Within RPBE ΔSCF on r2SCAN+rVV10 geometries, a surface Co atom (bonded to 9 Co, and to W of the adsorbate; 0.1 Å above the adsorbate-free surface's top heavy atom) beside reacted W(CO)6 (split into C5O5W (on Co) and CO (on Co)) on clean Co(0001) (coverage 1.19 per nm²) (remark: its lab check passed, but had no case like this; its calibration, in a metal, may not carry over; other products may be lower; about the mean of a spin-split line) is found to have a binding energy of the Co 2p3/2 photoemission line (zero at the Fermi level, calibrated using one measured line) of 778.12 eV.
The reaction [C2H3O2]* + Ru(acac)3 → acac* + [C2H3O2]Ru(acac)2 (Ru(acac)3 = tris(acetylacetonato)ruthenium) at a full inhibitor layer of acetic acid (bound by AcOH + OH* → C2H3O2* + H2O; 3.4 per nm²), less one molecule per cell, on amorphous SiO2 with 4.1 OH/nm² (1.45 nm² cell) was studied in HSE06-D3(BJ)//r2SCAN+rVV10 (remark: not checked against measurements; crowded by its periodic images; one patch of a glass that a learned potential made; the slab has a lower form), where its activation energy from the adsorbed state equals 2.37 eV.
the reaction Ru(cymene)* + O* → Ru* + cyclo[C(CH(CH3)2)CHCHC(CH3)(O)CHCH]* on Ru(10-11) (cymene: p-cymene) was studied in optB88-vdW//rev-vdW-DF2 (remark: the same calculation in rev-vdW-DF2 missed its lab check; the saddle is only one stage's, and another may be higher; DFT didn't follow the whole path), where its reaction barrier referenced to the separately adsorbed reactants equals 2.47 eV.
Within ωB97X-D3(BJ), gaseous IrOCl3⁻ (doublet, anion of: trichlorooxoiridium) (remark: a ground state's spin is unsure) is found to have a q_Hirshfeld(Ir) of 0.25 e, a q_Hirshfeld(O) of -0.25 e, a least positive chlorine partial atomic charge (Hirshfeld) of -0.37 e, a most positive Hirshfeld charge on a single Cl atom of -0.28 e, a Hirshfeld spin population on the Ir atom of 0.49 and a Hirshfeld spin population on the O atom of 0.45.
Within hybrid DFT (HSE06), Re on Pt's site in free-standing monolayer 1T-PtSe2 (remark: such sites, shapes and spins missed their lab check) is found to have a M_tot (spin only, q = -1) of 2 Bohr magnetons, a shortest Re–Se interatomic distance at charge -1 of 2.54 Å and a Bader charge of Re for the defect in charge state -1 of 0.97 e.
Ta_i in aluminum arsenide was studied in DD-RSH-CAM (remark: a lower state may be missing; a charge may not be stable; this method missed its lab check), where its lower end of the stable charge-state range equals -1 e.
An O atom (bonded to 1 In, 1 Ga and 2 Zn at 1.91 to 2.16 Å) in amorphous phase of In-Ga-Zn-O with 2:2:1 cation stoichiometry (defect-free, quenched sample 6) was studied in HSE06 on r2SCAN geometries (remark: such values missed their lab check; a learned potential made the glass), where its C_Q (e²qQ/h) of ¹⁷O equals 2.02 MHz.
Within DFT (r2SCAN), a nearest-neighbor O_i–Sn_In pair in bixbyite indium sesquioxide (#206) (charge -1, on the In site with 6 O at 2.13 to 2.23 Å, atom: In with 7 O at 2.15 to 2.52 Å, 2.2 Å from the defect) is found to have a QTAIM atomic charge of In in the ground state of 1.96 e and a change in In Bader charge relative to the perfect crystal of 0.03 e.
Within DFT (r2SCAN), interstitial Ir in amorphous Ta50N32O18 (relaxed from the largest voids, mean over sites) (remark: a learned potential made the glass) is found to have a Bader charge of Ir at the transition state of the easiest hop of -1.14 e, a Bader volume of Ir at the transition state of the easiest hop of 23.3 Å³, an atomic magnetic moment of Ir at the saddle of the minimum-barrier hop of 0.0 Bohr magnetons and a nearest-neighbor distance of Ir at the saddle point of the lowest-barrier hop of 2.22 Å.
the gas-phase ion-pair formation e⁻ + TaMeCl2 → TaCl2⁺ + CH3⁻ + e⁻ was studied in ωB97M-V//ωB97X-D3(BJ) (remark: not checked against measurements; a ground state's spin is unsure), where its thermodynamic threshold energy at 0 K equals 10.78 eV.
Within r2SCAN+rVV10, polar orthorhombic (Pca21) ZrO2 with Mg on 3.12% of the cation sites and compensating vacancies on 1.56% of the O sites ((001) film at -3% biaxial strain, one quasi-random Zr31MgO63 cell, uniform polarization reversal through the tetragonal structure) is found to have a saddle-point volume per cation site of 32.48 Å³ and a calculated band gap (at the transition state) of 4.23 eV.
Within PBEsol + Boltzmann transport with a constant mean free path, Ni3In2S2 (R-3m) (r2SCAN structure) (remark: the same calculation in r2SCAN missed its lab check; so anisotropic that a polycrystal's value can lie far from the mean) is found to have an ordinary low-field Hall coefficient RH for B ∥ a at 295 K (negative for electrons) of -1.34 ×10⁻¹⁰ m³/C, an ordinary weak-field Hall coefficient at 295 K with the field along the c axis (negative for electron-like carriers) of 3.78 ×10⁻¹⁰ m³/C and an orientationally averaged weak-field ordinary Hall coefficient at 295 K of 0.364 ×10⁻¹⁰ m³/C.
Within CCSD(T)//ωB97X-D3(BJ), the gas-phase dissociative ionization e⁻ + SbH(NHMe)2 → SbH(NHMe)⁺ + NHMe + 2 e⁻ (remark: not checked against measurements) is found to have a thermodynamic threshold energy at 0 K of 9.37 eV.
Within LAK on r2SCAN geometries, an O atom (bonded to 2 In and 1 Ga; 2.44 Å from the defect) at an O vacancy (charge +2; the missing O was bonded to 1 In, 1 Ga and 2 Zn; nearest metals Ga at 1.9 Å, In at 2.1 Å, Zn at 2.5 Å, Zn at 2.5 Å and In at 3.7 Å) in amorphous InGaZnO4 (cooled at 3 K/ps) (remark: such values missed their lab check; a learned potential made the glass) is found to have a C_Q (e²qQ/h) of ¹⁷O of 4.89 MHz.
An O atom (bonded to 3 Ga at 1.85 to 1.96 Å) in indium gallium oxide (amorphous, 1 In per 5 Ga) (defect-free, quenched sample 2) was studied in LAK on r2SCAN geometries (remark: such values missed their lab check; a learned potential made the glass), where its C_Q (e²qQ/h) of ¹⁷O equals 3.71 MHz.
Within DFT (r2SCAN), the Ru-for-Al substitution at the coincidence-type interphase boundary between (110)-oriented RuAl and (0001)-oriented Ti (one antisite atom per 1.26 nm², matched at 10:18 surface cells, rotated by 5.3°, Ti strained by -2.2% and -4.2%) (remark: not checked against measurements; an idealized interface, with no sites tried inside the Ti; a lower structure may exist; a lower, rearranged form isn't counted) is found to have an energy of the solute at its most stable segregation site minus that on a substitutional site in bulk RuAl of -0.53 eV.
Within ωB97M-V//PBE0-D3(BJ), the gas-phase reaction AsCl2 → AsCl + Cl is found to have an enthalpy of bond dissociation at 298 K of 309.4 kJ/mol, a ΔG (298 K, 1 bar) of 276 kJ/mol, a ΔG (500 K, 1 bar) of 253 kJ/mol and a ΔG (700 K, 1 bar) of 229 kJ/mol.
Within r2SCAN-D4//ωB97X-D3(BJ), the gas-phase dissociative electron attachment e⁻ + ZrCl4(PMe3) → ZrCl3(PMe3)⁻ + Cl (remark: not checked against measurements) is found to have a thermodynamic threshold energy at 0 K of 3.63 eV.
gaseous NbMe2⁻ (quintet, anion of: dimethylniobium) was studied in ωB97X-D3(BJ) (remark: a ground state's spin is unsure), where its center-to-ligand Nb-C separation equals 2.236 Å and its angle between two Nb–C bonds equals 118 deg.
aqueous-phase HF2⁻ attack cleaving the Si–O linkage of a SiF3-OB(OH)2 cluster representing borosilicate glass (3 further explicit waters, etchant at 1 mol/L, associative path) was studied in r2SCAN-D4/SMD//B3LYP-D4 (remark: this method missed its lab check), where its activation free energy at 25 °C (largest rise from the reactants or any earlier minimum) equals 22.3 kJ/mol and its log10(k_Eyring/s⁻¹) per bond at 25 °C with 1 mol/L etchant equals 8.9.
Within transition-state theory on rev-vdW-DF2//r2SCAN+rVV10, the ligand transfer F* + BCl3 → Cl* + BFCl2, which hands Cl to a top Al atom (originally bonded to 3 O and 3 F; already with 1 Cl in place of as many F) on fluorinated α-Al2O3 (0001) surface with an F coverage of 15.3 nm⁻² (1.37 nm² cell) (remark: r2SCAN+rVV10 missed its lab check on barriers; a surface atom is also pulled from its site; the products lie above the transition state) is found to have a log10 of the rate constant (s⁻¹) from the adsorbed state at 150 °C of -11.4, a log10 of the rate constant (s⁻¹) from the adsorbed state at 250 °C of -6.7 and a log10 of the rate constant (s⁻¹) from the adsorbed state at 350 °C of -3.6.
A Ga atom (bonded to 4 O; 2.93 Å from the defect) at interstitial H (charge -1; as H on metal; nearest metals Zn at 1.6 Å, Ga at 2.2 Å, Ga at 2.4 Å, Ga at 2.9 Å and Ga at 3.0 Å) in amorphous Ga-Zn oxide (Ga:Zn = 1:1) was studied in DFT (r2SCAN) (remark: such values missed their lab check; a learned potential made the glass; usually not the lowest form at this charge), where its ⁷¹Ga quadrupolar coupling constant C_Q equals 14.0 MHz and its electric-field-gradient (EFG) asymmetry η equals 0.86.
Cu_Ga in gallium(III) nitride (charge +1, spin 3/2, about C3v symmetry, nucleus: Ga with 4 N at 1.93 to 1.98 Å, 3.2 Å from the atom with the most spin, mean of 3 alike) was studied in PBEsol on HSE06 geometries, where its CQ(⁶⁹Ga) equals 9.94 MHz and its Voronoi atomic spin population ρ equals 0.005 electrons.
the gas-phase dissociative electron attachment e⁻ + GaH(OEt) → GaH + OEt⁻ was studied in CCSD(T)//ωB97X-D3(BJ) (remark: not checked against measurements), where its thermodynamic threshold energy at 0 K equals 0.70 eV.